First-principles data

1. second transition state in the aqueous cleavage of the Si-Br bond of Si(SiH3)3-Br (a cluster model of silicon after a halogen's etch) by HF, 6 further explicit waters, etchant at 1 mol/L, associative path; at this point: 2 H transfers: B3LYP-D4/C-PCM silicon–bromine separation along the bond to the leaving group 3.006 Å, magnitude of the imaginary vibrational frequency 418 cm⁻¹
2. gas-phase ligand-exchange TS for SiHBr₃ + BH₃ → SiH₂Br₂ + BH₂Br, singlet path: ωB97X-D3(BJ) length of the Si-Br bond being cleaved 2.42 Å, Mayer bond order of the breaking Si–Br bond 0.72, length of the B-H bond being cleaved 1.24 Å, Mayer bond order of the breaking B–H bond 0.63, distance between the Si and H atoms of the bond being made 1.85 Å, Mayer bond order of the forming Si-H bond 0.31